Calculated properties

According to r2SCAN, a (110) slab of Al2CO (No. 33) has a surface formation energy of 1.82 J/m^2.